A neutral Ga vacancy in BaGaAl (space group P4/nmm) (24-atom cell) was studied in r2SCAN meta-GGA, where its average outward displacement of the defect's nearest neighbors equals -0.101 Å and its displacement d<sub>max</sub> of the most displaced host atom equals 0.143 Å.

Within r2SCAN meta-GGA, a neutral Ti monovacancy in Mo<sub>2</sub>Si<sub>8</sub>TiW (space group P4/mmm, No. 123) (48-atom supercell) is found to have an average outward displacement of the defect's nearest neighbors of -0.031 Å and a displacement d<sub>max</sub> of the most displaced host atom of 0.047 Å.

Within DFT (PBEsol), a neutral Nb monovacancy in AlCoNbNi (space group F-43m, No. 216) (32-atom supercell) is found to have an average outward displacement of the defect's nearest neighbors of -0.427 Å and a displacement d<sub>max</sub> of the most displaced host atom of 0.967 Å.

A neutral S monovacancy (site 2 of 4) in S<sub>8</sub>SnTaTi<sub>2</sub> (space group C2/m, No. 12) (24-atom supercell) was studied in r2SCAN+D3(BJ), where its average outward displacement of the defect's nearest neighbors equals 0.269 Å and its displacement d<sub>max</sub> of the most displaced host atom equals 0.321 Å.

A neutral Cd monovacancy (site 1 of 4) in Cd<sub>4</sub>S<sub>4</sub>TeZn (space group Cm, No. 8) (30-atom supercell) was studied in r2SCAN meta-GGA, where its average outward displacement of the defect's nearest neighbors equals -0.171 Å and its displacement d<sub>max</sub> of the most displaced host atom equals 0.323 Å.

Within DFT (PBEsol), a neutral Cu monovacancy in Al<sub>2</sub>Co<sub>2</sub>Cu (space group I4/mmm, No. 139) (25-atom supercell) is found to have an average outward displacement of the defect's nearest neighbors of -0.017 Å and a displacement d<sub>max</sub> of the most displaced host atom of 0.067 Å.

A neutral Ir-on-Cu antisite (next to 11 Cu and 1 Ir) in IrCu8 (space group I4/mmm) (27-atom cell) was studied in r2SCAN meta-GGA, where its average outward displacement of the defect's nearest neighbors equals 0.025 Å and its displacement d<sub>max</sub> of the most displaced host atom equals 0.041 Å.

A neutral Ga monovacancy in GaIn<sub>3</sub>S<sub>3</sub>Se<sub>3</sub> (space group R3, No. 146) (40-atom supercell) was studied in r2SCAN meta-GGA, where its average outward displacement of the defect's nearest neighbors equals 0.001 Å and its displacement d<sub>max</sub> of the most displaced host atom equals 0.198 Å.

A neutral Pt monovacancy (next to 12 Pt) in Pt<sub>7</sub>Sn (space group Fm-3m, No. 225) (32-atom supercell) was studied in r2SCAN meta-GGA, where its average outward displacement of the defect's nearest neighbors equals -0.059 Å and its displacement d<sub>max</sub> of the most displaced host atom equals 0.059 Å.

Within r2SCAN+D3(BJ), a neutral In monovacancy (site 2 of 6) in In<sub>6</sub>S<sub>2</sub>Se<sub>3</sub>Te (space group Cm, No. 8) (36-atom supercell) is found to have an average outward displacement of the defect's nearest neighbors of -0.364 Å and a displacement d<sub>max</sub> of the most displaced host atom of 1.365 Å.

A neutral As monovacancy in cadmium tin arsenide (space group P-4m2, No. 115) (32-atom supercell) was studied in r2SCAN meta-GGA, where its average outward displacement of the defect's nearest neighbors equals -0.066 Å and its displacement d<sub>max</sub> of the most displaced host atom equals 0.404 Å.

A neutral Mg antisite on the Ga site (4-fold site) in Ga<sub>4</sub>MgO<sub>8</sub>Zn (space group C2/m, No. 12) (28-atom supercell) was studied in r2SCAN meta-GGA, where its average outward displacement of the defect's nearest neighbors equals 0.077 Å and its displacement d<sub>max</sub> of the most displaced host atom equals 0.120 Å.

A neutral P-on-As antisite in Al6P2AsSb3 (space group P3m1) (48-atom cell) was studied in DFT (PBEsol), where its average outward displacement of the defect's nearest neighbors equals -0.059 Å and its displacement d<sub>max</sub> of the most displaced host atom equals 0.081 Å.

Within DFT (PBEsol), a neutral Ge monovacancy (site 4 of 14) in Ge<sub>7</sub>Si (space group Pm, No. 6) (32-atom supercell) is found to have an average outward displacement of the defect's nearest neighbors of -0.326 Å and a displacement d<sub>max</sub> of the most displaced host atom of 0.470 Å.

Within r2SCAN meta-GGA, a neutral Ir monovacancy in Ir<sub>3</sub>RhSr<sub>2</sub> (space group R-3m, No. 166) (24-atom supercell) is found to have an average outward displacement of the defect's nearest neighbors of 0.096 Å and a displacement d<sub>max</sub> of the most displaced host atom of 0.154 Å.

A neutral N monovacancy (next to 4 Ga) in AsGa<sub>4</sub>In<sub>2</sub>N<sub>5</sub> (space group P3, No. 143) (36-atom supercell) was studied in r2SCAN meta-GGA, where its average outward displacement of the defect's nearest neighbors equals 0.005 Å and its displacement d<sub>max</sub> of the most displaced host atom equals 0.224 Å.

A neutral Ag antisite on the Zn site (next to 2 Ag, 1 La and 11 Zn) in Ag<sub>2</sub>LaZn<sub>10</sub> (space group P-1, No. 2) (26-atom supercell) was studied in r2SCAN meta-GGA, where its average outward displacement of the defect's nearest neighbors equals 0.014 Å and its displacement d<sub>max</sub> of the most displaced host atom equals 0.124 Å.

Within HSE06 hybrid DFT, a neutral oxygen vacancy (site 4 of 4) in UPb2TeO8 (space group P21/c) (24-atom cell) is found to have an average outward displacement of the defect's nearest neighbors of -0.079 Å and a displacement d<sub>max</sub> of the most displaced host atom of 0.448 Å.

A neutral S monovacancy (site 2 of 3) in Pt<sub>2</sub>S<sub>3</sub>Se<sub>3</sub>Ta (space group P3m1, No. 156) (36-atom supercell) was studied in r2SCAN+D3(BJ), where its average outward displacement of the defect's nearest neighbors equals 0.042 Å and its displacement d<sub>max</sub> of the most displaced host atom equals 0.084 Å.

Within r2SCAN meta-GGA, a neutral Al monovacancy in Al<sub>2</sub>P<sub>3</sub>Sc (space group P-6m2, No. 187) (24-atom supercell) is found to have an average outward displacement of the defect's nearest neighbors of -0.010 Å and a displacement d<sub>max</sub> of the most displaced host atom of 0.192 Å.

A neutral B monovacancy (site 2 of 2) in BBaS<sub>3</sub> (space group P1, No. 1) (30-atom supercell) was studied in HSE06 hybrid DFT, where its average outward displacement of the defect's nearest neighbors equals -0.299 Å and its displacement d<sub>max</sub> of the most displaced host atom equals 1.179 Å.

A neutral Rh antisite on the Pt site in PtRh (space group P4/nmm, No. 129) (32-atom supercell) was studied in r2SCAN meta-GGA, where its average outward displacement of the defect's nearest neighbors equals -0.017 Å and its displacement d<sub>max</sub> of the most displaced host atom equals 0.019 Å.

Within r2SCAN meta-GGA, a neutral Sb antisite on the Ga site in Ga<sub>2</sub>Ni<sub>5</sub>Sb (space group I4/mmm, No. 139) (32-atom supercell) is found to have an average outward displacement of the defect's nearest neighbors of 0.060 Å and a displacement d<sub>max</sub> of the most displaced host atom of 0.088 Å.

Within r2SCAN meta-GGA, a neutral Ni monovacancy (4-fold site) in As<sub>4</sub>Ca<sub>2</sub>Ni<sub>3</sub>Pd (space group P-4m2, No. 115) (30-atom supercell) is found to have an average outward displacement of the defect's nearest neighbors of 0.134 Å and a displacement d<sub>max</sub> of the most displaced host atom of 0.153 Å.

Within r2SCAN meta-GGA, a neutral As monovacancy (next to 3 Ga and 1 In) in As<sub>3</sub>Ga<sub>3</sub>In<sub>2</sub>Sb<sub>2</sub> (space group Cm, No. 8) (30-atom supercell) is found to have an average outward displacement of the defect's nearest neighbors of -0.548 Å and a displacement d<sub>max</sub> of the most displaced host atom of 2.556 Å.

Within r2SCAN meta-GGA, a neutral Pt monovacancy in Ba<sub>2</sub>Ga<sub>6</sub>PdPt (space group R-3m, No. 166) (40-atom supercell) is found to have an average outward displacement of the defect's nearest neighbors of -0.140 Å and a displacement d<sub>max</sub> of the most displaced host atom of 0.178 Å.

A neutral Lu monovacancy (site 1 of 4) in Ca<sub>3</sub>Lu<sub>4</sub>O<sub>9</sub> (space group R3, No. 146) (32-atom supercell) was studied in r2SCAN meta-GGA, where its average outward displacement of the defect's nearest neighbors equals 0.157 Å and its displacement d<sub>max</sub> of the most displaced host atom equals 1.516 Å.

Within r2SCAN+D3(BJ), a neutral Se monovacancy (site 4 of 7) in HfSSe<sub>7</sub>Sn<sub>3</sub> (space group P3m1, No. 156) (36-atom supercell) is found to have an average outward displacement of the defect's nearest neighbors of 0.059 Å and a displacement d<sub>max</sub> of the most displaced host atom of 0.569 Å.

Within DFT (PBEsol), a neutral Cu vacancy (3-fold site) in MnCu2TeO6 (space group R3) (40-atom cell) (remark: doubtful) is found to have an average outward displacement of the defect's nearest neighbors of 0.156 Å.

A neutral Fe monovacancy (site 4 of 4) in Fe<sub>8</sub>Mo<sub>3</sub>Ru (space group P3m1, No. 156) (36-atom supercell) was studied in DFT (PBEsol), where its average outward displacement of the defect's nearest neighbors equals -0.109 Å and its displacement d<sub>max</sub> of the most displaced host atom equals 0.172 Å.

Within r2SCAN meta-GGA, a neutral Zn monovacancy (site 1 of 3) in PtZn<sub>3</sub> (space group C2/m, No. 12) (32-atom supercell) is found to have an average outward displacement of the defect's nearest neighbors of -0.050 Å and a displacement d<sub>max</sub> of the most displaced host atom of 0.148 Å.

A neutral Pt monovacancy (site 3 of 3) in Pt<sub>3</sub>Se<sub>7</sub>TeZr (space group P3m1, No. 156) (36-atom supercell) was studied in r2SCAN+D3(BJ), where its average outward displacement of the defect's nearest neighbors equals -0.181 Å and its displacement d<sub>max</sub> of the most displaced host atom equals 0.556 Å.